Within transition-state theory on optB88-vdW//r2SCAN+rVV10, the reaction O-H* + Mo(NtBu)2(NMe2)2 → O-Mo(NtBu)(NHtBu)(NMe2)2* (Mo(NtBu)2(NMe2)2 = bis(tert-butylimido)bis(dimethylamido)molybdenum) on amorphous HfO2 with 6.7 OH per nm² (2.39 nm² cell, gas at 10 Pa) (remark: r2SCAN+rVV10 missed its lab check on sticking probabilities; one patch of a glass that a learned potential made; with estimated vibrations) is found to have a log10(k/s⁻¹) from the adsorbed state at 250 °C of 10.8.
The reaction [C4H9S]* + Hf(NEtMe)4 → NEtMe* + [C4H9S]Hf(NEtMe)3 (Hf(NEtMe)4 = tetrakis(ethylmethylamido)hafnium) at a full inhibitor layer of butanethiol (bound by BuSH → C4H9S* + ½ H2; 6.1 per nm²), less one molecule per cell, on clean W(110) (in-plane cell area 1.48 nm², pressure of the gas 10 Pa) was studied in transition-state theory on r2SCAN+rVV10 (remark: not checked against measurements; from a constrained structure, not a true saddle; the final products' energy is unknown; the reference layer relaxed to a lower form; with estimated vibrations), where its log10 of net reaction events per site per second at 150 °C, disregarding competing reactions equals -88.7, its log10 of net reaction events per site per second at 250 °C, disregarding competing reactions equals -73.1 and its log10 of net reaction events per site per second at 350 °C, disregarding competing reactions equals -62.5.
Within r2SCAN+rVV10, the reaction [C4H7O2]* + MoCl5 → Cl* + [C4H7O2]MoCl4* at a full inhibitor layer of butanoic acid (bound by nPrCOOH → C4H7O2* + ½ H2; 5.6 per nm²) on clean TiN(100) surface (surface cell area 1.78 nm²) (remark: not checked against measurements; from a constrained structure, not a true saddle; the adsorbed precursor is ionized, so this holds only at about one per cell) is found to have a transition-state energy relative to the adsorbed state of 3.50 eV.
The reaction Hf(NMe2)4 → C8H23HfN4* + H* (by C-H scission; Hf(NMe2)4 = tetrakis(dimethylamido)hafnium) at a full inhibitor layer of p-toluidine (bound by toluidine → C7H8N* + ½ H2; 1.9 per nm²) on bare Ru(0001) (1.57 nm² cell) was studied in r2SCAN+rVV10 (remark: an unconfirmed saddle), where its length of the reacting C–H bond in the transition-state structure equals 1.77 Å, its length of the reacting H–Ru bond in the transition-state structure equals 2.07 Å and its length of the reacting C–Ru bond in the transition-state structure equals 2.57 Å.
Within transition-state theory on r2SCAN+rVV10, the reaction Hf(NMe2)4 → Hf(NMe2)3* + NMe2* (Hf(NMe2)4 = tetrakis(dimethylamido)hafnium) at a full inhibitor layer of acetic acid (bound by AcOH → C2H3O2* + H*; 3.2 per nm²), less one molecule per cell, on clean (001) surface of C54-TiSi₂ (in-plane cell area 1.57 nm², pressure of the gas 10 Pa) (remark: not checked against measurements; a higher saddle may lie on the way; no saddle was found; the product can fall back, so it assumes a further step that takes 1 s; the products lie above the transition state; the slab has a lower form; with estimated vibrations) is found to have a log10 of net reaction events per site per second at 150 °C, disregarding competing reactions of -27.8 and a log10 of net reaction events per site per second at 250 °C, disregarding competing reactions of -22.2.
The reaction Ru(EtCp)* + H2 → RuH* + EtCpH on β-Si3N4(0001) with 6.0 OH and 6.0 NH per nm², carrying the product of O-H* + Ru(EtCp)(NC4H4) → O-Ru(EtCp)* + pyrrole (in-plane cell area 1.50 nm², pressure of the gas 10 Pa) was studied in transition-state theory on rev-vdW-DF2//r2SCAN+rVV10 (remark: not checked against measurements; a spin crossing wasn't calculated; the saddle may be that of another motion; the slab has a lower form; with estimated vibrations), where its log10(k/s⁻¹) from the adsorbed state at 250 °C equals -25.6.
Within rev-vdW-DF2//r2SCAN+rVV10, the reaction Mo(PhEt)2 → Mo(PhEt)* + PhEt* (Mo(PhEt)2 = bis(ethylbenzene)molybdenum) on bare Cu(111) (1.48 nm² cell) (remark: not checked against measurements; a structure isn't fully relaxed) is found to have a reaction energy from the separated reactants to the adsorbed products of -1.09 eV.
Within r2SCAN+rVV10, Mo(CO)6 adsorbed on α-cristobalite SiO2(101) with 4.9 single silanols per nm² (1.63 nm² cell) is found to have a difference in cell dipole moment, after minus before adsorption (positive if its positive end points outward) of -0.02 e Å, a zero-point energy (ZPE) contribution to the adsorption energy of 0.01 eV and a ΔS_ads^harm at 250 °C, 1 bar of -167 J/(mol K).